Computed values

Formula	Space group	Case	Method	Result
AgCu2I4	No. 111	Zn on the Cu site, substitution level 1/8	rev-vdW-DF2	density of states N(E) averaged over approximately E_F ± 0.4 eV 0.695 states/eV per atom
ScHf2Cu9	No. 12	Ag on the Cu site (site 3 of 3), substitution level 1/27	r²SCAN	lattice parameter a 8.597 Å; b 4.906 Å; unit cell dimension c 8.592 Å; average of the 7 shortest interatomic distances from the doping site 2.552 Å; ΔV_atom/V_atom 1.357 %